{"formula": "FeIr5", "sg": "Cm", "xc": "DFT-r2SCAN", "average atomic basin volume of iron from Bader analysis [Å³]": 9.4, "average atomic basin volume of iridium from Bader analysis [Å³]": 14.9}
{"formula": "VFeCoZn", "sg": "F-43m", "xc": "DFT-r2SCAN", "average atomic basin volume of vanadium from Bader analysis [Å³]": 10.1, "average atomic basin volume of iron from Bader analysis [Å³]": 12.6, "average atomic basin volume of cobalt from Bader analysis [Å³]": 13.0, "average atomic basin volume of zinc from Bader analysis [Å³]": 11.8}
{"formula": "CaMg₂Rh", "sg": "Pnma", "xc": "DFT-r2SCAN", "average atomic basin volume of calcium from Bader analysis [Å³]": 15.5, "average atomic basin volume of magnesium from Bader analysis [Å³]": 10.2, "average atomic basin volume of rhodium from Bader analysis [Å³]": 51.4}
{"formula": "Nb₃Ir₂Se₁₀", "sg": "P1̄", "xc": "r2SCAN+rVV10", "average atomic basin volume of iridium from Bader analysis [Å³]": 17.1, "average atomic basin volume of niobium from Bader analysis [Å³]": 13.1, "average atomic basin volume of selenium from Bader analysis [Å³]": 25.8}